{"compound": "Mo₄C₃Si", "space_group": "Pmm2, orthorhombic", "system": "Ga(Si), 1 in every 4 substituted", "method": "DFT-r2SCAN", "density of states N(E) averaged over approximately EF ± 0.4 eV [states/eV per atom]": 0.381}
{"compound": "scandium copper silicide ScCu₂Si", "space_group": "Cmcm, orthorhombic", "system": "Sb(Si), 1 in every 8 substituted", "method": "vdW-DF2", "density of states N(E) averaged over approximately EF ± 0.4 eV [states/eV per atom]": 0.420}